Task: estimate the r2SCAN result for a (10-10) slab of CaCu2Zn3 (P6/mmm) (remark: on the CaZn side of (10−10), O next to Ca and Zn, H to Zn).
Answer: dissociative chemisorption energy of H2O with fragments on neighbouring sites at the r²SCAN level -2.10 eV

Q: What does r2SCAN give for a (11-20) slab of ScTaN2 (P63/mmc) (remark: on (11−20), next to Sc and Ta)?
A: The dissociative chemisorption energy of H2O with fragments on neighbouring sites at the r²SCAN level is -4.11 eV.

Q: What does r2SCAN give for a (301) slab of Co4Pd5 (I4/mmm) (remark: on (301), next to Co and Pd)?
A: The dissociative chemisorption energy of H2O with fragments on neighbouring sites at the r²SCAN level is -0.48 eV.

Task: estimate the r2SCAN result for a (02-21) slab of Ti7Sn4 (R-3m) (remark: on (02−21), O next to Ti, H to Sn and Ti).
Answer: dissociative chemisorption energy of H2O with fragments on neighbouring sites at the r²SCAN level -2.03 eV

Q: What does r2SCAN give for the (111) surface of FeB (Cmcm) (remark: on (111), next to B and Fe)?
A: The dissociative chemisorption energy of H2O with fragments on neighbouring sites at the r²SCAN level is -0.85 eV.

Task: estimate the r2SCAN result for a (110) slab of Sc2CoIn (Fm-3m) (remark: on (110), O next to Sc, H to Co and Sc).
Answer: dissociative chemisorption energy of H2O with fragments on neighbouring sites at the r²SCAN level -3.87 eV

Task: estimate the r2SCAN result for a (110) slab of GdTl (P4/mmm) (remark: on (110), nearest to Gd).
Answer: dissociative chemisorption energy of H2O with fragments on neighbouring sites at the r²SCAN level -1.86 eV

Task: estimate the r2SCAN result for a (100) slab of MnCoSi2 (P21) (remark: on the MnSi side of (100), next to Mn).
Answer: dissociative chemisorption energy of H2O with fragments on neighbouring sites at the r²SCAN level -0.26 eV